First-principles data

formula, functional, remark, "ΔG_ads (harmonic approximation, 200 °C, 10 Pa) [eV]", "ΔG_ads (harmonic approximation, 300 °C, 10 Pa) [eV]", "ΔG_ads (harmonic approximation, 400 °C, 10 Pa) [eV]"
AlH3(N(CH3)3) on Mo(110), rev-vdW-DF2, "this method missed its lab check on binding energies; some starts fell apart, so it may be short-lived", -2.21, -1.94, -1.67
HI adsorbed on the Rh (111) facet, RPBE//rev-vdW-DF2, "the same calculation in rev-vdW-DF2 missed its lab check on binding energies; some starts fell apart, so it may be short-lived", 0.88, 1.09, 1.29
C6H6 adspecies on the Si termination of tetragonal MoSi2(112), optB88-vdW//rev-vdW-DF2, the same calculation in rev-vdW-DF2 missed its lab check on binding energies, 0.41, 0.67, 0.94
CH3CH(CH3)CHC(CH3)CH3 adsorbed on the Ru (10-15) facet, optB88-vdW//rev-vdW-DF2, the same calculation in rev-vdW-DF2 missed its lab check on binding energies, -0.52, -0.22, 0.08